First-principles data

formula	system	functional	remark	Ru 5s contribution to the orbital from which the electron is removed in vertical ionisation [%]	H 1s contribution to the orbital from which the electron is removed in vertical ionisation [%]	Ru 4d contribution to the orbital from which the electron is removed in vertical ionisation [%]	ionized-orbital character not attributable to occupied free-atom shells (vertical ionization) [%]	rms radius of the orbital vacated by ionization without geometry relaxation [Å]
gaseous RuHF	name: fluorohydridoruthenium	ωB97M-V//ωB97X-D3(BJ)	a ground state's spin is unsure	39	28	27	5	1.5